Calculated properties

crystal, symmetry, system, method, result, experiment
wurtzite aluminium phosphide, -, -, LDA, volumetric mass density 2.387 g/cm³; mean NN distance 2.354 Å; a-axis length 3.841 Å; cell parameter along the c axis 6.310 Å; mean distance d_avg of the 4 nearest atoms from the Al site 2.357 Å, "AlP (cubic, F-43m): density 2.4 g/cm³ (300 K)"
ZrWN2, P-6m2, -, PBE, density of states N(E) averaged over approximately E_F ± 0.2 eV 0.146 states/eV per atom, -
ordered ZnS0.2Te0.8, R3m, +2.4% biaxial strain parallel to (0001), vdW-DF-C09, reciprocal of the direction-averaged inverse hole effective mass 0.220 m_e, -
HfSnTe3S, Pm, under +1.5% shear between [010] and [100], PBE+D3(BJ), elastic strain energy 0.142 meV atom⁻¹; shearing stress (τ) 0.115 GPa, -